Simulation summary

| Compound | System | Theory | Remark | E$_v$ vs. top-surface vacuum level [eV] | E$_{CBM}$ − E$_{vac}$ (top side) [eV] |
|---|---|---|---|---|---|
| 4-layer WSe$_2$ nanosheet with AbA–BcB–AbA–BcB interlayer registry | sites labeled bottom to top, uppercase for anions and lowercase for cations | rev-vdW-DF2 | not checked against measurements | -5.126 | -4.026 |
| a 4-layer stack of MoS2 in AbA BcB CbC BcB stacking | sites lettered from the bottom, anions in capitals | rev-vdW-DF2 | not checked against measurements | -5.571 | -4.587 |